Simulation summary

low-density amorphous InGaZnO4 (5.24 g/cm³), O atom (bonded to 1 In, 1 Ga and 1 Zn; 2.57 Å from the defect) at interstitial H (charge -1; as a hydroxyl; nearest metals Zn at 2.5 Å, In at 2.7 Å, In at 2.7 Å, Zn at 3.1 Å and In at 3.3 Å) / HSE06 on r2SCAN geometries (remark: such values missed their lab check; a learned potential made the glass; it may ionize in a larger cell; metals trap two of the electrons, and in HSE06 such forms are almost never as stable as charge +1; includes a lasting rearrangement of the glass) / ¹⁷O quadrupolar coupling constant C_Q 4.24 MHz